Simulation summary

RPBE//rev-vdW-DF2 run on HCHO(a) → CH2(a) + O(a) on Ru(0001) precovered with 1.3 2,4-dimethylpentadienyl/nm², 1.59 nm² cell, dmpd: 2,4-dimethylpentadienyl (remark: any barrier to entering the layer is left out) finished: energy of the transition state relative to the gas-phase reactant = 0.47 eV